DFT results

r2SCAN+rVV10 shifted to the HSE06 gap predicts that Rb2TcBr5Cl (I4mm) has a refractive index extrapolated to infinite wavelength of 2.03, an optical permittivity ε_opt of 4.12, a real part of the complex refractive index at 589 nm of 2.17, a long-wavelength birefringence of 0.054, a double refraction for 589 nm light of 0.081 and a photon energy at which the direct absorption coefficient reaches 1 μm⁻¹ of 2.93 eV.

r2SCAN+rVV10 gives MgGaTe3 (P2_1/m) an elastic stiffness C46 of 1.7 GPa.

r2SCAN predicts that Ir6Zn5Ge (Cmmm) has a Ge 4p PDOS per atom integrated over occupied states of 2.9 and an occupied Ge 4p band centre relative to EF of -5.17 eV.

r2SCAN predicts that K3LiPb3O8 (R-3m) has an E_f of -1.35 eV atom⁻¹.

r2SCAN predicts that Y7Cu2Te2 (Imm2) has an elastic stiffness C11 of 100 GPa, an elastic stiffness C12 of 43.9 GPa, an elastic stiffness C13 of 37.2 GPa, an elastic stiffness C22 of 106 GPa, an elastic stiffness C23 of 41.6 GPa and an elastic stiffness C33 of 91.1 GPa.

r2SCAN+rVV10 gives Mg2In3Bi2 (C2/m) an optical absorption per unit volume of a small spherical particle in water between 400 and 700 nm of 7.9 μm²/μm³ and an optical absorption per unit volume of a small spherical particle in water between 700 and 1350 nm of 2.8 μm²/μm³.

r2SCAN gives FePd2Pt5 (I4/mmm) an ε″ (interband, 3 eV) of 12 and an ε″ (interband, 5 eV) of 4.7.

HSE06 predicts that Ni(SO4)2 (R3) has a max abs(m) in Ni atomic spheres of 1.82 Bohr magnetons and a max abs(m) in O atomic spheres of 0.44 Bohr magnetons.

r2SCAN predicts that Th2PuP3 (Immm) has a mean Th Bader volume of 22.5 Å3, a mean Pu Bader volume of 21.4 Å3 and a mean P Bader volume of 27.5 Å3.

r2SCAN predicts that MnIr3 (I4/mmm) has an elastic stiffness C11 of 444 GPa, an elastic stiffness C12 of 226 GPa, an elastic stiffness C13 of 189 GPa, an elastic stiffness C33 of 475 GPa, an elastic stiffness C44 of 197 GPa and an elastic stiffness C66 of 224 GPa.

r2SCAN predicts that SrIn5Ga2 (Immm) has an optical absorption per unit volume of a small spherical particle in water between 400 and 700 nm of 7.5 μm²/μm³ and an optical absorption per unit volume of a small spherical particle in water between 700 and 1350 nm of 2.7 μm²/μm³.

r2SCAN predicts that La5CuAg4 (P4/mmm) has a resistivity × MFP, worst axis of 19.9 ×10⁻¹⁶ Ω m².

r2SCAN predicts that BaAgGaSn2 (I-4m2) has a mean Ba Bader volume of 28.6 Å3, a mean Ag Bader volume of 24.7 Å3, a mean Ga Bader volume of 22.9 Å3 and a mean Sn Bader volume of 30.1 Å3.

r2SCAN gives Zr3N2 (Immm) an optical absorption per unit volume of a small spherical particle in water between 400 and 700 nm of 17 μm²/μm³ and an optical absorption per unit volume of a small spherical particle in water between 700 and 1350 nm of 5.2 μm²/μm³.

r2SCAN+rVV10 predicts that Sr4AsP2 (I-42d) has an ε′(633 nm) of 5.1 and an imaginary permittivity ε″ at 633 nm of 0.24.

r2SCAN+U predicts that CsIn2NpCl6 (R3) has an E_f of -1.78 eV atom⁻¹.